Computed values

[hybrid DFT (HSE06)] Pd-Zn-Al compound Pd4Zn3Al (space group I4/mmm, tetragonal): theoretical band gap = 0.00 eV
[hybrid DFT (HSE06)] Sc-Nb-Fe compound ScNbFe4 (space group F-43m, cubic): elastic constant C44 = 82.38 GPa, largest spin moment on one atom = 2.974 μB, Poisson's ratio (Hill average) = 0.247, longitudinal speed of sound in a polycrystal = 5.949 km/s, transverse speed of sound in a polycrystal = 3.448 km/s, elastic Debye temperature = 463.0 K
[PET-OMAD-S (machine-learned potential)] strontium palladium copper germanide (SrPdCuGe2) (space group I-4m2, tetragonal), under 8 GPa pressure (remark: without LO-TO splitting): highest zone-center phonon = 246 cm-1
[hybrid DFT (HSE06)] Sc-Ir-Ga compound ScIrGa2 (space group Cmcm, orthorhombic), under 4.5 GPa pressure (remark: without LO-TO splitting): highest zone-center phonon = 247 cm-1
[DFT (PBEsol)] Ti-Co-Mo compound TiCoMo (space group Imma, orthorhombic): elastic Debye temperature = 416.1 K
[DFT (r2SCAN)] silver bismuth fluoride (AgBiF4) (space group I41/amd, tetragonal), +0.8% biaxial strain parallel to (001): lowest optical phonon at the zone centre (negative if imaginary) = 57.80 cm⁻¹
[DFT (r2SCAN)] MgPb2SSe2 (space group Imm2, orthorhombic): lattice constant a = 4.091 Å, lattice constant b = 5.957 Å, lattice constant c = 12.61 Å, density = 6.794 g/cm³, mean distance to the nearest neighbour = 2.834 Å, shortest distance from S to its first shell of neighbours = 2.651 Å
[DFT (PBEsol)] BaB2C2 (space group I4/mcm, tetragonal): lowest optical phonon at the zone centre (negative if imaginary) = 77.13 cm⁻¹
[HSE06+D3(BJ)] RhO2F6 (space group P-1, triclinic), under 4 GPa pressure: magnetic moment = 0.11 μB/atom
[PET-OMAD-S (machine-learned potential)] AgCu2VSe4 (space group P-42m): volume = 22.9 Å³/atom
[DFT (PBEsol)] In3Ga2N5 (space group I-4m2): bulk modulus = 153 GPa
[DFT (PBEsol)] SrTiF5 (space group C2/c), at 3 GPa: largest spin moment on one atom = 0.732 μB